Simulation summary

W$_{6}$Ta$_{5}$Ti (Immm) | HSE06 (remark: doubtful: it includes the strain energy of another functional's geometry) | energy of formation: -0.04 eV per atom
Sr$_{8}$SiGe$_{3}$O$_{16}$ (P1) | SevenNet-0+D3(BJ) (machine-learned potential) | energy of formation: -2.79 eV per atom
PdBa$_{2}$O$_{3}$ (Immm) | r2SCAN | energy of formation: -2.24 eV per atom
Y3Au2Al3 (P-62m) | LDA (remark: doubtful: it includes the strain energy of another functional's geometry) | energy of formation: -0.64 eV per atom